Computed values

Calculations on the gas-phase ion-pair formation e⁻ + Te(NH2)(NHtBu) → Te(NHtBu)⁺ + NH2⁻ + e⁻ with ωB97M-V//ωB97X-D3(BJ) (remark: not checked against measurements; a ground state's spin is unsure; spin-contaminated) yield a thermochemical threshold energy at 0 K of 9.09 eV.
With rev-vdW-DF2, we obtain for SiH3Cl adsorbed on Si-terminated IrSi(011) (axes b < a < c) precovered with 4.4 PF3 per nm² (supercell area of 1.57 nm²) (remark: this method missed its lab check on clean surfaces; an adsorbed state may be short-lived) a change in adsorption energy from the clean surface (positive if weaker) of 0.12 eV.
With r2SCAN meta-GGA, we obtain for the recoil ejection of Ga from the surface of clean GaN(10$\bar{1}$0) surface (velocity given to the Ga atom at 25° from the outward normal, random unshadowed azimuth, Ga-N bonds to the surface: 3, 0.26 Å beneath the highest atom, 0.99 nm² cell, T = 0 K) a mean length of its Ga-N bonds to the surface (before the kick) of 1.87 Å, a Bader charge of the kicked Ga (before the kick) of 1.49 e and a mean Bader charge of the N bonded to it (before the kick) of -1.55 e.
With r2SCAN+rVV10, we obtain for an Al atom (in C4H10AlO; bonded to O and C, and to Si of the surface) of the adsorbed product of the step Si-H* + AlMe2(OiPr) → Si-AlMe(OiPr)* + CH4 on H-terminated Si$_{0.5}$Ge$_{0.5}$(100)-(2×1) (one H per dimer atom) (0.82 nm⁻² coverage) (remark: one random arrangement of the alloy; the product may have lower forms) a bond length Al-O of 1.69 Å, a bond length Al-C of 1.94 Å, a bond length Al-Si (to the surface) of 2.45 Å and a height above the adsorbate-free surface's top heavy atom of 2.2 Å.
With HSE06 hybrid DFT, we obtain for an Al atom (bonded to 1 H at 1.56 Å and 3 O at 1.72 to 1.83 Å; bonded to the added H; 0.5 Å into the amorphous SiO2 from the interface) at interstitial H (charge -1; 1.4 Å into the amorphous SiO2 from the interface) in a stack of amorphous Al2O3 on amorphous SiO2 (remark: one small model of the interface) an intrinsic-atomic-orbital (IAO) charge of Al (ground state) of 1.14 e.
Calculations on ZrO$_{2}$ (polar orthorhombic, No. 29) doped with Mg and Nb on 6.25% and 12.5% of the cation sites respectively (fully relaxed Zr$_{26}$Nb$_{4}$Mg$_{2}$O$_{64}$ supercell, one special quasi-random structure) with HSE06 on r2SCAN+rVV10 geometries (remark: not checked against measurements) yield a calculated band gap (counting any defect levels) of 4.42 eV.
With LAK on r2SCAN geometries, we obtain for a Zn atom (bonded to 3 O and 1 H; to 4 O without the defect; 1.85 Å from the defect) at an O vacancy holding one H (charge +1; as H on metal; the missing O was bonded to 1 In and 2 Zn; nearest metals Zn at 1.8 Å, Zn at 1.9 Å, In at 2.0 Å, In at 3.2 Å and In at 3.7 Å) in amorphous InZnO_x (In/Zn = 5/1) (remark: such values missed their lab check; a learned potential made the glass) a quadrupole coupling C_Q of ⁶⁷Zn of 31.9 MHz.
With r2SCAN ΔSCF on r2SCAN+rVV10 geometries, we obtain for a C atom (bonded to 3 H and C; one of 2 alike) of intact adsorbed iPrOH on bare (010)-oriented β-Ga$_{2}$O$_{3}$ surface (0.73 nm⁻² coverage) (remark: not checked against measurements; the surface is metastable, as it has a lower form) a core-level C 1s binding-energy shift (relative to C bonded to 3 H and C in gaseous iPrOH, a mean over 2 such atoms) of 0.10 eV, an initial-state part of the C 1s shift (relative to C bonded to 3 H and C in gaseous iPrOH, a mean over 2 such atoms) of 1.13 eV and a final-state (screening) part of the C 1s shift (relative to C bonded to 3 H and C in gaseous iPrOH, a mean over 2 such atoms) of -1.03 eV.
With r2SCAN meta-GGA, we obtain for Nb on Zr's site next to interstitial H in monoclinic ZrO2 [P21/c] (charge 0) a Bader charge of O (one atom 1.9 Å from the defect's centre, the lower in value of 2 sorts there) of -1.31 e, a Bader charge of O (one atom 1.9 Å from the defect's centre, the higher in value of 2 sorts there) of -1.24 e, a Bader charge of O (one atom 2.0 Å from the defect's centre) of -1.24 e, a Bader charge of O (one atom 2.1 Å from the defect's centre) of -1.33 e, a Bader charge of Zr (one atom 2.8 Å from the defect's centre) of 2.66 e and a Bader charge of O (one atom 2.8 Å from the defect's centre) of -1.27 e.
Calculations on α-Ga2O3 (R-3c) with Nb on 1.56% of the Ga sites (6.5×10²⁰ cm⁻³) (periodic array of neutral dopants, at the undoped r2SCAN lattice, no spin-orbit coupling) with r2SCAN meta-GGA (remark: not checked against measurements; dopant states pin the Fermi level, so the carrier count is an estimate) yield a magnetic moment per dopant of 1.89 μB, a magnetic moment on Nb of 1.42 μB and a magnetic moment on Nb's neighbors of 0.05 μB.
Calculations on Al on Si's site next to Mg on Si's site in 4H-SiC [P63mc] (4H polytype, charge 0, spin 3/2, on the hexagonal site of Si and the quasi-cubic site of Si, about Cs symmetry) with r2SCAN on HSE06 geometries (remark: such values missed their lab check; not corrected for spin contamination; values under 150 MHz may be the supercell's) yield a zero-field splitting D (spin-spin part only) of 186 MHz and a size of the zero-field splitting E (spin-spin part only) of 3 MHz.
Calculations on an O atom (bonded to 2 Ga and 1 Zn at 1.83 to 1.92 Å) in amorphous Ga-Zn oxide (Ga:Zn = 5:1) (defect-free, quenched sample 8) with HSE06 on r2SCAN geometries (remark: such values missed their lab check; a learned potential made the glass) yield a quadrupole coupling C_Q of ¹⁷O of 5.60 MHz.
Calculations on wz-Zn$_{0.67}$Mg$_{0.33}$O alloyed with S at an anion fraction of 8.33% (0 GPa, one Zn$_{32}$Mg$_{16}$O$_{44}$S$_{4}$ quasirandom supercell, spatially uniform +P to −P switching through P6_3/mmc) with DFT-LDA (remark: not checked against measurements) yield a switching barrier of 98.2 meV per formula unit, an energy of the reversed state relative to the start, with the dopants left in place of 8.0 meV per formula unit and a spontaneous polarization (half the charge switched along c) of 82.3 μC/cm².
With TASK, we obtain for C_O near the a-Al$_{2}$O$_{3}$/a-InGaZnO$_{4}$ interface (z = 3.5 Å into amorphous InGaZnO$_{4}$, with z = 0 at interface 2) (remark: one site in one model; shallow levels aren't counted; a nearby site is lower; a lower state of another sort isn't counted; includes a wider rearrangement of the stack) a stable charge with the Fermi level at the VBM of amorphous InGaZnO4 of 6 e and a stable charge with the Fermi level at the CBM of amorphous InGaZnO4 of 4 e.
With transition-state theory on RPBE-D3(0) on r2SCAN+rVV10 geometries, we obtain for one Cl atom on suspended monolayer hexagonal BN with a tetravacancy of one B and its three bonded neighbours (remark: not checked against measurements; bonds of the sheet break open; only between two bound sites, not for getting free; leaving the opening costs more; rough, by a factor of ten or more; no tunnelling) a log10 of the rate of crossing the barrier through the sheet in s⁻¹ (from where it lands, 25 °C) of -6.6 and a log10 of the rate of crossing the barrier through the sheet in s⁻¹ (from where it lands, 400 °C) of 3.7.
With PBEsol on HSE06 geometries, we obtain for a nearest-neighbor Si$_{\mathrm{B}}$–Va$_{\mathrm{N}}$ pair in c-BN (charge +1, spin 1/2, about Cs symmetry, nucleus: B with 4 N at 1.55 to 1.56 Å, 2.47 Å from the atom with the most spin, mean of 2 alike) an isotropic ¹¹B hyperfine coupling a of 10.8 MHz, an axial ¹¹B hyperfine coupling b (A∥ = a + 2b) of 1.76 MHz, a quadrupole coupling eQVzz/h of ¹¹B of -0.15 MHz and a net spin on the atom (in its Voronoi cell) of 0.014 electrons.
With r2SCAN meta-GGA, we obtain for tetragonal (P42/nmc) ZrO$_{2}$ co-doped with 3.12 at.% Ge and 3.12 at.% Ce (cation basis) (fully relaxed Zr$_{30}$GeCeO$_{64}$ supercell, one special quasi-random structure) (remark: the same calculation in r2SCAN+rVV10 missed its lab check) a mean static permittivity (at fixed strain) of 47.5, a lowest principal static permittivity (at fixed strain) of 19.5, a middle principal static permittivity (at fixed strain) of 61.3 and a highest principal static permittivity (at fixed strain) of 61.8.
Calculations on N$_{\mathrm{i}}$ in C [Fd$\bar{3}$m] (charge 0, C2v symmetry, local vibrational mode: the highest of 2, mainly a stretch of C-N) with HSE06 at r2SCAN's lattice yield a harmonic wavenumber of 1896 cm-1.
Calculations on a single W adatom on Ta(110) with Mg in a quarter of its top layer with RPBE (remark: the same calculation in r2SCAN+rVV10 missed its lab check on metal adatoms; the adatom is metastable, as it's lower once it enters or rearranges the surface; the added element's arrangement is assumed) yield an adsorption energy from the free atom (negative if bound) of -5.916 eV.
Calculations on the reaction O-H* + SiCl4 → O-SiCl3* + HCl (first ligand exchange) on wurtzite-phase ZnO(10$\bar{1}$0) carrying 3.0 terminal OH/nm², 3.0 bridging OH/nm² and 3.0 H$_{2}$O/nm² (1.34 nm² supercell) with RPBE//r2SCAN+rVV10 (remark: r2SCAN+rVV10 missed its lab check on barriers; a barrierless path may exist; a higher saddle may lie on the way; a lower path may exist; the saddle covers only part of the step) yield an activation barrier (from an intermediate) of 1.90 eV, a transition-state energy (relative to the separated reactants) of 1.64 eV and a reverse barrier (largest rise from a minimum to a saddle) of 1.23 eV.
With r2SCAN with half a core hole, we obtain for an O atom (neighbours Ga at 1.88 Å (which has 4 O), Ga at 1.88 Å (4 O), Ga at 2.05 Å (5 O)) in amorphous indium gallium zinc oxide with an atomic ratio of In:Ga:Zn = 3:2:1 (defect-free, melt-quenched sample 3, broadened by 1 eV, energy scale aligned to the experimental peak of ZnO) (remark: not checked against measurements; a learned potential made the glass) a peak cross-section of the O K-edge absorption (1st of 2 peaks) of 1.04 Mb and a peak cross-section of the O K-edge absorption (2nd of 2 peaks) of 1.22 Mb.
With a mean-field microkinetic model on RPBE//rev-vdW-DF2 (worse than guessing on published processes), we obtain for thermal ALD of MoSi2 on Si-terminated hexagonal MoSi2(10-11) from Mo(N(CH3)2)4, then SiH3CH3 (doses: 10 Pa for 2 s then 100 Pa for 10 s, with 5 s purges) (remark: this model missed its lab check; growth from the precursor alone may be false; the model has no sink for the precursor's carbon, so any that stays limits growth; saturation is unsure, as dense layers rebuild the surface; no growth of MoSi2; that may be false, as this functional puts deposition too far uphill) a net Mo growth per cycle (400 °C) of 0.00 atoms/nm² and a net Si growth per cycle (400 °C) of 0.00 atoms/nm².
With rev-vdW-DF2//r2SCAN+rVV10, we obtain for the etch step CF4(g) → CF3 (on 1 O and 1 Sr) + F (on 4 Sr and 1 Ti), with the surface's Ti-O, Sr-O and Sr-O parted (CF4 breaking its C-F bond) on SrTiO$_{3}$(001) (tetragonal phase, SrO termination, no adsorbates) (1.21 nm² supercell) (remark: not checked against measurements) an activation barrier (from the adsorbed state) of 1.44 eV, a transition-state energy (relative to the separated reactants) of 1.23 eV, a reverse barrier of 4.41 eV and an overall barrier (largest rise from any state to a later one) of 1.44 eV.
Calculations on the reaction O-H* + ZrI4 → O-ZrI3* + HI (first ligand exchange) on hydroxylated monoclinic HfO2(-111), with 2.3 terminal OH and 2.3 bridging OH per nm² (1.31 nm² cell) with RPBE//r2SCAN+rVV10 (remark: not checked against measurements; includes a rearrangement of the surface; other bonds change too; that state lies past the path's highest saddle) yield an adsorption energy before reaction (negative if bound) of -0.18 eV.